DFT results

4H-SiC, Siᵢ center, 4H polytype, charge -1, spin 1/2, about C1 symmetry, nucleus: Si with 4 C at 1.79 to 1.89 Å, 2.82 Å from the atom with the most spin by PBEsol on HSE06 geometries (remark: this charge is never the stable one) => net spin on the atom (in its Voronoi cell) 0.015 electrons
baddeleyite-type HfO₂, C_{O}-C_{O}, charge -1, spin 1/2, on the O site with 4 Hf at a mean 2.20 Å and the O site with 3 Hf at a mean 2.08 Å, about C1 symmetry, nucleus: Hf with 5 O at 2.03 to 2.21 Å and 2 C at 2.14 to 2.17 Å, 2.14 Å from the atom with the most spin by r2SCAN on HSE06 geometries => net spin on the atom (in its Voronoi cell) 0.009 electrons
c-Si, Au_{Si}-C_{Si}, charge -1, spin 1, about C3v symmetry, nucleus: Si with 3 Si at 2.35 Å and 1 Au at 2.47 Å, 2.47 Å from the atom with the most spin, mean of 3 alike by PBEsol on HSE06 geometries => net spin on the atom (in its Voronoi cell) 0.211 electrons
low quartz (SiO₂), S_{O} center, charge +1, spin 1/2, about C1 symmetry, nucleus: Si with 3 O at 1.58 to 1.59 Å and 1 S at 2.17 Å, 2.17 Å from the atom with the most spin, mean of 2 alike by PBEsol on HSE06 geometries => net spin on the atom (in its Voronoi cell) -0.002 electrons
zincblende Si₀.₅Ge₀.₅, Cu_{Si} center, an ordered alloy, charge -2, spin 1/2, about Cs symmetry, nucleus: Si with 4 Ge at 2.39 to 2.41 Å, 5.96 Å from the atom with the most spin by DD-PBE0 on HSE06 geometries => net spin on the atom (in its Voronoi cell) 0.011 electrons
zinc-blende InP (F-43m), vacancy of In next to a vacancy of P, charge +1, spin 1/2, about Cs symmetry, nucleus: P with 3 In at 2.51 to 2.53 Å, 3.98 Å from the atom with the most spin, mean of 2 alike by HSE => net spin on the atom (in its Voronoi cell) 0.025 electrons, net s spin on the atom (in its PAW sphere) 0.003 electrons, net p spin on the atom (in its PAW sphere) 0.012 electrons
β-Si₃N₄, Siᵢ center, charge +3, spin 1/2, about Cs symmetry, nucleus: Si with 3 N at 1.74 to 1.93 Å and 1 Si at 2.46 Å, part of the defect and with the most spin by DD-PBE0 on HSE06 geometries => net spin on the atom (in its Voronoi cell) 0.566 electrons
ordered Hf₀.₅Zr₀.₅O₂ (Pc), V_{Zr} center, polar orthorhombic phase, Hf and Zr in alternate (001) planes, charge -1, spin 1/2, about C1 symmetry, nucleus: Hf with 7 O at 2.02 to 2.24 Å, 4.57 Å from the atom with the most spin by HSE (remark: the state is in doubt) => net spin on the atom (in its Voronoi cell) 0.001 electrons
cubic GaP, V_{Ga}-V_{P}, charge -3, spin 1/2, about Cs symmetry, nucleus: Ga with 3 P at 2.39 to 2.41 Å, with the most spin by DD-PBE0 on HSE06 geometries => net spin on the atom (in its Voronoi cell) 0.387 electrons
wurtzite AlN (P63mc), Si on Al's site, charge 0, spin 1/2, about Cs symmetry, nucleus: Si with 4 N at 1.80 to 1.89 Å, part of the defect and with the most spin by DD-PBE0 on HSE06 geometries (remark: this charge is never the stable one) => net spin on the atom (in its Voronoi cell) 0.232 electrons
Si₂N₂O (Cmc2₁), B_{Si} center, charge +1, spin 1, about C1 symmetry, nucleus: Si with 1 O at 1.61 Å and 3 N at 1.69 to 1.80 Å, 4.28 Å from the atom with the most spin by PBEsol on HSE06 geometries => net spin on the atom (in its Voronoi cell) 0.000 electrons
beta-Ga2O3 (C2/m), interstitial N, charge 0, spin 1/2, about C1 symmetry, nucleus: O with 1 N at 1.32 Å and 1 Ga at 1.90 Å, 1.32 Å from the atom with the most spin by r2SCAN on HSE06 geometries => net spin on the atom (in its Voronoi cell) 0.242 electrons